At the vdW-DF-cx level, Au substituting for Pt in RhPt2ZnO6 (Cmmm) (1 in 6) (remark: doubtful: the k-mesh, or the interpolation on it, may be too coarse) shows a net spin moment of the cell of 0.001 μB and a largest spin moment on one atom of 0.001 μB.
According to r2SCAN, the point defect H_O (site 2 of 3) in Ag6Mo2O7F3Cl (P3m1, no. 156) (site fraction 1/14) has a net spin moment of the cell of 1 μB and a largest spin moment on one atom of 0.473 μB.
According to r²SCAN+rVV10, the point defect W_Ge (site 2 of 2) in 4H-germanium (site fraction 1/32) has a net spin moment of the cell of 2 μB and a largest spin moment on one atom of 1.284 μB.
According to r2SCAN, the neutral point defect Va_Cd (next to 1 Se and 3 Te) in Cd5SSeTe3 (Cm, no. 8) (30-site supercell) (remark: doubtful) has a net spin moment of the cell of 0.195 μB and a largest spin moment on one atom of 0.040 μB.
At the HSE06 level, Cu substituting for Fe in AgFe2GaTe4 (I-42m) (1 in 8) (remark: doubtful: the k-mesh, or the interpolation on it, may be too coarse) shows a net spin moment of the cell of 3.002 μB.
At the r2SCAN level, Ti-site vanadium in potassium metatitanate (Cmcm, no. 63) (site fraction 1/6) shows a net spin moment of the cell of 1 μB and a largest spin moment on one atom of 0.760 μB.
At the rev-vdW-DF2 level, the point defect Cl_O (5-fold site) in lithium sodium carbonate (P-62m, no. 189) (site fraction 1/18) shows a net spin moment of the cell of 1 μB and a largest spin moment on one atom of 0.269 μB.
At the r2SCAN level, Pt substituting for Rh in KSrRhH6 (F-43m) (1 in 8) (remark: doubtful: the moment doesn't fit the electron count, so bands are partly filled on this k-mesh) shows a net spin moment of the cell of 0.778 μB and a largest spin moment on one atom of 0.060 μB.
According to r2SCAN, the point defect Al_Fe in Ba3CaFe2O9 (P-3m1, no. 164) (site fraction 1/4) (remark: doubtful: the moment doesn't fit the electron count, so bands are partly filled on this k-mesh) has a net spin moment of the cell of 1.974 μB and a largest spin moment on one atom of 2.406 μB.
According to BLYP+U, Cr substituting for Cu in CuBC4N4 (P-43m) (1 in 4) has a net spin moment of the cell of 5 μB and a largest spin moment on one atom of 4.098 μB.
At the PBEsol level, the point defect Cr_B in wurtzite boron nitride (site fraction 1/24) shows a net spin moment of the cell of 3 μB and a largest spin moment on one atom of 2.542 μB.
According to r2SCAN, the neutral point defect Ga_P (site 1 of 4) in GaAl5P4As2 (P3m1, no. 156) (36-site supercell) (remark: doubtful: the moment doesn't fit the electron count, so bands are partly filled on this k-mesh) has a net spin moment of the cell of 1.75 μB and a largest spin moment on one atom of 0.301 μB.
At the r2SCAN level, the neutral point defect Va_Al (6-fold site) in MgGaAlO4 (Cm, no. 8) (28-site supercell) shows a net spin moment of the cell of 3 μB and a largest spin moment on one atom of 0.701 μB.
At the r²SCAN+rVV10 level, Zr substituting for Ta in Ba3CoTa2O9 (P-3m1) (1 in 4) shows a net spin moment of the cell of 7 μB and a largest spin moment on one atom of 2.929 μB.
At the r²SCAN+D4 level, Sb substituting for Te in InBiTe (Pnma) (12.5% Sb) (remark: doubtful) shows a net spin moment of the cell of 0.333 μB and a largest spin moment on one atom of 0.069 μB.
At the SCAN+rVV10 level, Ge substituting for Ga in CrGaSe3 (P-1) (1 in 6) shows a net spin moment of the cell of 17 μB and a largest spin moment on one atom of 3.064 μB.